DFT results

## Au$_{2}$Pd$_{5}$Te(100) surface (I4/mmm), 4.1 Å thick
PBEsol+DMFT results
calculated band gap E$_{g}$: 0.0 eV

## Ga$_{2}$Zn$_{2}$Mn$_{3}$(100) surface (C2/m), 4.5 Å thick
PBEsol+DMFT results
calculated band gap E$_{g}$: 0.0 eV